Calculated properties

Crystal	Symmetry	Case	Method	Remark	Result
zinc blende GaN co-doped with 8.33% Sr and 8.33% Zr on the cation sites	-	relaxed lattice parameters and positions (zero stress), one Ga₄₀Sr₄Zr₄N₄₈ SQS, no configurational averaging	r2SCAN+rVV10	-	mean Bader charge of Ga 1.63 e; mean Bader charge of Zr 2.28 e; mean Bader charge of Sr 1.44 e; mean Bader charge of N -1.67 e
gaseous BClBr⁺	-	singlet, cation of: bromochloroboron	ωB97X-D3(BJ)	-	B-Cl distance 1.613 Å; B-Br distance 1.759 Å; Br-B-Cl angle 180 degrees
Co	#225	bound vacancy–oxygen pair, FM, O coordinated by 5 Co, including the vacancy formation energy, relative to O₂ gas	PBEsol on rescaled RPBE geometries	not checked against measurements	solution energy (without zero-point energy) 0.55 eV; solution energy (with zero-point energy from RPBE) 0.57 eV
clean ruthenium (0001) surface	-	reaction Ru(EtCp)2 → C14H17Ru* + H* (by C-H scission; Ru(EtCp)2 = bis(ethylcyclopentadienyl)ruthenium) at a full inhibitor layer of hexamethyldisilazane (bound by SiMe3(NHSiMe3) → Si2C6H18N* + ½ H2; 1.9 per nm²), less one molecule per cell,, 1.57 nm² of surface per supercell	r2SCAN+rVV10	not checked against measurements; other bonds change too	reaction energy (from the separated reactants to the adsorbed products) -1.97 eV
a free-standing (001) film of 8 cation layers cut from polar orthorhombic (Pca21) Hf0.5Zr0.5O2	-	polar axis c, Hf and Zr in alternate planes, in-plane lattice relaxed, with areas as cut, bare, faces named by its polarization as cut	r2SCAN on r2SCAN+rVV10 geometries	not checked against measurements	energy of the crystal that it was cut from relative to the bulk monoclinic (P21/c) phase 55.3 meV per cation
4H-SiC	-	substitutional Mn impurity at the Si site, 4H polytype, charge 0, spin 3/2, on the hexagonal site of Si, about C3v symmetry, nucleus: Si with 4 C at 1.88 to 1.89 Å, 3.09 Å from the atom with the most spin, mean of 6 alike	PBEsol on HSE06 geometries	may be spin-contaminated; the isotropic part lacks core polarization	isotropic ²⁹Si hyperfine coupling a -9.46 MHz; axial ²⁹Si hyperfine coupling b (A∥ = a + 2b) -0.81 MHz
bare Cu(111) substrate	-	ordered monolayer of the alcohol C4H10O (R-OH → RO* + ½ H2, R = butyl), coverage 3.64 molecules nm⁻², 1 per surface cell	BEEF-vdW on rev-vdW-DF2 geometries	this kind of calculation missed its lab check; such changes were mostly too negative	change in work function on coating -1.36 eV
amorphous SiO2 with 4.1 OH per nm²	-	tetrakis(dimethylamido)molybdenum adsorbed on a full inhibitor layer of acetic acid (bound by AcOH + OH* → C2H3O2* + H2O; 3.4 per nm²), less one molecule per cell,, 1.45 nm² cell	r2SCAN+rVV10	not checked against measurements; one patch of a glass that a learned potential made; the slab has a lower form	molecular adsorption energy (negative if bound) -0.74 eV